DFT results

## In2BSb3 (I-4m2)
DFT (LDA) results
near-Fermi-level density of states (DOS, window half-width ≈ 0.2 eV): 0.122 states/eV per atom
VRH shear modulus G: 25.21 GPa
Young's modulus E in the Hill approximation: 66.04 GPa
elastic constant C11: 85.52 GPa
elastic constant C12: 39.52 GPa
elastic constant C13: 44.30 GPa

## cubic PtAg3 (Pm-3m, No. 221)
DFT-PBEsol results
average v_F: 8.407 10⁵ m/s

## orthorhombic Ag2MnSi2O6 (Fdd2, No. 43)
DFT-r2SCAN results
total magnetic moment per atom: 0.45 μB per atom

## orthorhombic P (Cmce, No. 64), +1% biaxial strain in (010), no Poisson relaxation
PBE+D3(BJ) results
⟨d_NN⟩: 2.242 Å
min. P–1NN distance: 2.242 Å
longest P–neighbour distance in the first coordination sphere: 2.252 Å

## tetragonal YPbPS (P4/mmm, No. 123), (001)-plane biaxial strain: -1.5%
PW91 results
V/N: 23.9 A^3/atom

## monoclinic MnPO3 (C2/m, No. 12)
rev-vdW-DF2 results
V/N: 11.8 A^3/atom

## tetragonal HfPtS4 (P-4m2, No. 115)
SevenNet-0 (machine-learned potential) results
heat of formation: -0.62 eV atom⁻¹

## LuTaS2Se2, sheet, +1% biaxial strain in its plane
DFT-PBEsol results
remark: doubtful
vacuum work function: 5.74 eV